Calculated properties

Crystal  Space group  Theory  Remark  Result
Ti₂SnP  R3m, #160  r2SCAN  -  states at Fermi level with spin-orbit coupling 0.67 per eV per atom
NiCu2Au2  C2/m  r2SCAN  -  states at Fermi level with spin-orbit coupling 0.45 per eV per atom
NdCoSb₂  P4/nmm, #129  r2SCAN  4f levels left out  states at Fermi level with spin-orbit coupling 0.40 per eV per atom
CuAu₆Zn₂  P4₂/mnm, #136  r2SCAN  -  states at Fermi level with spin-orbit coupling 0.27 per eV per atom
La₂Ni₃Sn₅  Ibam, #72  r2SCAN  -  states at Fermi level with spin-orbit coupling 0.35 per eV per atom
Pd₂PtZn₄  Cmmm, #65  r2SCAN  -  states at Fermi level with spin-orbit coupling 0.29 per eV per atom
Sr₄Fe₃IrSi₄  Pm, #6  r2SCAN+rVV10  -  states at Fermi level with spin-orbit coupling 0.42 per eV per atom
TiIrPtGa  I4̄m2, #119  r2SCAN  -  states at Fermi level with spin-orbit coupling 0.11 per eV per atom
Sc2SnC  P63/mmc  r2SCAN  -  states at Fermi level with spin-orbit coupling 0.41 per eV per atom
Ti₂Ni₃Ir₃  Pmmm, #47  r2SCAN  -  states at Fermi level with spin-orbit coupling 0.55 per eV per atom; cohesive energy with spin-orbit coupling 5.89 eV/atom
La₃HfAs₄  Cmmm, #65  r2SCAN+rVV10  -  states at Fermi level with spin-orbit coupling 0.26 per eV per atom
Fe13Pt3  Amm2  r2SCAN  -  states at Fermi level with spin-orbit coupling 0.54 per eV per atom; cohesive energy with spin-orbit coupling 4.84 eV/atom